Calculated properties

We ran r²SCAN ΔSCF on r²SCAN+rVV10 geometries on a surface O atom (bonded to H and 2 Ga; 0.1 Å below the adsorbate-free surface's top heavy atom) beside reacted HCOOH (split into CHO2 (on Ga) and H (on O)) on bare β-Ga2O3 (010) surface (at a coverage of 0.73/nm²) (remark: its lab check passed, but had no case like this; the surface is metastable, as it has a lower form; other products may be lower) and found that its O 1s core ionization energy (relative to the vacuum level of the surface with no adsorbate, calibrated using one experimental peak) is 538.63 eV, its O 1s binding energy shift relative to the substrate peak is 2.29 eV, its initial-state term of ΔEB(O 1s) relative to the substrate line is 1.35 eV and its relaxation contribution to the O 1s chemical shift with respect to the substrate peak is 0.94 eV.
We ran DD-r²SCAN on Ti on Sn's site in rutile SnO2 (space group P42/mnm) (net spin 1 μB at charge +1 and 0 μB at charge 0) (remark: from an extrapolated curve; such barriers missed their lab check, and real ones can be far lower) and found that its Marcus barrier for conduction-band electron capture by the +1 charge state is 0.57 eV, its height of the crossing point above the initial-state minimum in the configuration coordinate diagram, hole capture at q = 0 is 0.03 eV and its nonradiative hole capture barrier in the Marcus approximation, charge state 0 before capture is 0.03 eV.
We ran HSE06 ΔSCF on an O atom (bonded to 2 Si at 1.62 to 1.64 Å with an angle of 167°; 5.4 Å from the defect's centre; 0.5 Å into the amorphous Si4O5N2 from the interface) at an N vacancy (charge 0; spin moment 1 μB; 1.6 Å into the amorphous Si4O5N2 from the interface) in a stack of Si4O5N2 film on the Si(001) substrate (remark: atoms' shifts narrowly missed their lab check; one small model of the interface; the mean of any spin-split line; the carrier is trapped on other atoms nearby) and found that its O 1s binding energy shift relative to the average inside the defect-free amorphous Si4O5N2 is -0.94 eV.
We ran r²SCAN+rVV10 on layered hexagonal AlN alloyed with Mg and Hf (8.33% and 8.33% of the cation sublattice, respectively), flat layers imposed (epitaxial constraint: wurtzite-phase (0001), biaxial strain +1%, single quasirandom configuration, Al40Mg4Hf4N48) and found that its effective number of nearest neighbors of N is 3.7 and its mean N bond length is 1.880 angstrom.
When the step edge parallel to [011] between (100) terraces of Co (space group Fm-3m, No. 225) (vicinal model: unreconstructed (5 -1 1), single-height steps, terrace width = 6.1 Å) is calculated with GGA-PBEsol, the reduction in step energy per period due to relaxation is 38 meV, the excess broken bonds over the flat terrace per repeat unit of the step edge (bond length ≤ 2.94 Å) is 1, the repeat distance along the step is 2.45 angstrom and the ledge height is 1.73 angstrom.
We ran GGA-PBEsol on Pca2₁ HfO2 with 3.12% Y on cation sites and 1.56% H on anion sites (stress-free, single Hf31YO63H special quasirandom structure, lowest-barrier path found without constraints for polarization reversal in 32 formula units) (remark: not checked against measurements) and found that its ferroelectric switching barrier is 60.4 meV per formula unit.
We ran HSE06 (relaxed in HSE06) on the F_O defect in a-In-Ga-O (In/Ga = 1/1) (on a host O site, original nearest neighbours Ga (1.98 Å), Ga (2.04 Å), In (2.16 Å) and In (2.54 Å)) (remark: a learned potential made the glass; not checked against measurements; one site in one model) and found that its Fermi level, counted upwards from the conduction band minimum, at which the ion takes two electrons and parts into a neutral O vacancy and a distant ion (charge +1) is 0.82 eV.
When the reaction P-O + H2S → P-SH + H-O of one molecule with one P-O bond in phosphosilicate glass (P/Si molar ratio 0.125, simulated as Si32P4O74) (at one 1.59 Å bond picked for a low transition state and for a low product, with the attacked P bonded to 4 O, and the leaving O to 1 P and 1 Si at an angle of 136° to the bond, with the molecule beside it, before it reacts) is calculated with r²SCAN+rVV10 (remark: the glass is a bond-switching model), the distance of the departing oxygen atom from the attacked phosphorus atom is 1.58 angstrom, the P(attacked)–S(molecule) distance is 3.64 angstrom, the distance between the S of the molecule and the transferred H is 1.34 angstrom and the distance between the leaving O and the transferred H is 4.34 angstrom.
When a C atom (bonded to O and W, and to 3 W of the surface; C-O 1.27 Å, C-W 2.23 Å, C-surface W 2.08 to 2.65 Å) of intact adsorbed W(CO)6 on pristine W(110) (at a coverage of 0.88/nm²) is calculated with RPBE ΔSCF on r²SCAN+rVV10 geometries (remark: its lab check passed, but had no case like this; partly dissociated, with a bond stretched by over 18%; at best metastable, as a reacted form is lower), the C 1s binding energy (referenced to the Fermi level, calibrated to one measured line) is 284.97 eV.
When Pd_i in 1T-HfS2 (space group P-3m1, No. 164) is calculated with r²SCAN+rVV10, the Bader charge on Pd for defect charge state q = +1 is 0.40 e and the Bader charge on Pd for defect charge state q = 0 is 0.07 e.
We ran optB88-vdW//rev-vdW-DF2 on HCO adsorbed on Rh(111) precovered with 3.0 PF3 per nm² (1.01 nm² cell) (remark: the same calculation in rev-vdW-DF2 missed its lab check on clean surfaces) and found that its ΔE_form with CH4, H2O and H2 gases as the energy reference is 1.14 eV.
When a Zn atom (bonded to 4 O at 1.90 to 2.01 Å) in amorphous In-Ga-Zn-O (In:Ga:Zn = 5:1:3) (sample 6, generated by quenching, no defect introduced) is calculated with r²SCAN (remark: such values missed their lab check; a learned potential made the glass), the ⁶⁷Zn NQCC (C_Q) is -19.6 MHz and the quadrupolar asymmetry parameter ηQ is 0.66.
When TeZn (space group F-43m, No. 216) (fully relaxed (111)[1-10] shear deformation) is calculated with r²SCAN (remark: this method missed its lab check; another distortion may set in much earlier), the τ_ideal (true shear stress, first peak) is 4.25 GPa and the theoretical strength as a fraction of the shear modulus (τth/μ) is 0.212.
When Sr on Zn's site in MgZn7Se8 (space group F-43m) (an ordered alloy, on the 4b site with 4 Se neighbours at a mean 2.47 Å) is calculated with DD-RSH-CAM, the d_min(Sr–Se), q = +2 is 2.85 angstrom, the off-center displacement of Sr (charge state +2) is 1.69 angstrom, the d_min(Sr–Se), q = 0 is 2.84 angstrom and the off-center displacement of Sr (charge state 0) is 0.03 angstrom.
When the gas-phase abstraction HfI4 + SiCl3 → HfI3 + SiCl3I is calculated with ωB97X-D3(BJ), the ΔS of reaction at 1 bar and 298 K is 12.5 J/(mol K) and the vibrational zero-point term in ΔrH is 1.8 kJ/mol.
When the protonolysis reaction SiH2ClOCH3(g) + CH3OH(g) → SiH2(OCH3)2(g) + HCl(g) is calculated with transition-state theory with Eckart tunneling on ωB97M-V//ωB97X-D3(BJ) (remark: this method missed its lab check on rates; part of the path wasn't followed, so the barrier may be higher), the log10 of the high-pressure-limit rate constant (cm³ molecule⁻¹ s⁻¹) at 100 °C is -21.6, the log10 of the high-pressure-limit rate constant (cm³ molecule⁻¹ s⁻¹) at 200 °C is -20.1, the log10 of the high-pressure-limit rate constant (cm³ molecule⁻¹ s⁻¹) at 300 °C is -19.2 and the log10 of the high-pressure-limit rate constant (cm³ molecule⁻¹ s⁻¹) at 400 °C is -18.5.